First-principles data

crystal, space group, system, functional, remark, result
SrHgSi, "P6_3/mmc, hexagonal", +0.8% uniaxial deformation along [0001], DFT-PBEsol, -, energy relative to the unstrained structure 0.275 meV/atom; uniaxial stress (tension positive) 0.468 GPa
Ag4TiTe4, I-42m, "-4.5% biaxial strain in the (110) plane, other dimensions held", DFT-PBEsol, -, "energy relative to the unstrained structure 45.53 meV/atom; average in-plane normal stress (+ tensile, − compressive) -6.519 GPa"
Pb4Cd2S3Se3, "C2/m, monoclinic", +2.25% uniaxial deformation along [010], PET-OMat-S (machine-learned potential), -, energy relative to the unstrained structure 2.424 meV/atom; uniaxial stress (tension positive) 1.304 GPa
wurtzite GaN, -, shear strain of +4.5% between the [11-20] and [1-100] directions, GFN1-xTB (tight binding), -, energy relative to the unstrained structure 4.527 meV/atom; τ_shear 2.480 GPa
ordered In0.5Al0.5Sb, "R3m, rhombohedral", "(0001) biaxial strain, ε = -0.75%", DFT (LDA), -, "energy relative to the unstrained structure 1.177 meV/atom; average in-plane normal stress (+ tensile, − compressive) -0.826 GPa"
BeHF, I212121, -1% biaxial strain in the (100) plane, PET-MAD-S 1.6 (machine-learned potential), -, "energy relative to the unstrained structure 0.449 meV/atom; average in-plane normal stress (+ tensile, − compressive) -0.685 GPa"
Ti4Zn, "I4/mmm, tetragonal", "+2.4% (100) biaxial strain, out-of-plane dimension fixed", MACE-MPA-0 (machine-learned potential), -, "energy relative to the unstrained structure 15.39 meV/atom; average in-plane normal stress (+ tensile, − compressive) 5.844 GPa"
SrMg3SnN4, Cm, +1.5% biaxial strain in the (001) plane, r2SCAN+rVV10, -, "energy relative to the unstrained structure 3.282 meV/atom; average in-plane normal stress (+ tensile, − compressive) 2.407 GPa"
Zn2GaAl3O8, "R-3m, rhombohedral", "+2.4% (0001) biaxial strain, out-of-plane dimension fixed", PET-MAD-S 1.6 (machine-learned potential), -, "energy relative to the unstrained structure 15.27 meV/atom; average in-plane normal stress (+ tensile, − compressive) 10.08 GPa"
ScAg3As2O8, "C2/m, monoclinic", +1% uniaxial deformation along [010], TM, -, energy relative to the unstrained structure 0.380 meV/atom; uniaxial stress (tension positive) 1.127 GPa
Ba2SrAs2, P-3m1, -1.5% biaxial strain in the (0001) plane, PET-OMAD-S (machine-learned potential), -, "energy relative to the unstrained structure 3.688 meV/atom; average in-plane normal stress (+ tensile, − compressive) -1.219 GPa"
Si3C, C2/m, -1.5% biaxial strain in the (001) plane, Tersoff (force field), -, "energy relative to the unstrained structure 4.662 meV/atom; average in-plane normal stress (+ tensile, − compressive) -3.496 GPa"
MgMnNi4Au2N2, "I4/mmm, tetragonal", "(100) biaxial strain, ε = -1%", HSE03, not the ground state; doubtful, "energy relative to the unstrained structure 2.156 meV/atom; average in-plane normal stress (+ tensile, − compressive) -2.892 GPa"
ZnAlBO4, "I-4, tetragonal", "(001) biaxial strain, ε = -0.8%", r2SCAN+D4, -, "energy relative to the unstrained structure 0.789 meV/atom; average in-plane normal stress (+ tensile, − compressive) -1.571 GPa"
InS, "R3m, rhombohedral", "(0001) biaxial strain, ε = -1.2%", rev-vdW-DF2, -, "energy relative to the unstrained structure 2.327 meV/atom; average in-plane normal stress (+ tensile, − compressive) -1.106 GPa"
ScAgCuIn, "F-43m, cubic", "(001) biaxial strain, ε = -1%", PET-OMat-S (machine-learned potential), -, "energy relative to the unstrained structure 0.721 meV/atom; average in-plane normal stress (+ tensile, − compressive) -0.620 GPa"